Simulation summary

BiCu2LaO2Te2 [Cm] by HSE06 hybrid DFT => calculated band gap 1.03 eV
Sr2AsF [R-3m] by HSE06 hybrid DFT (remark: doubtful: the cell is unstable against strain in DFT) => elastic constant C11 55.12 GPa, elastic constant C12 36.70 GPa, elastic constant C13 19.54 GPa, elastic constant C33 31.67 GPa, elastic constant C44 14.88 GPa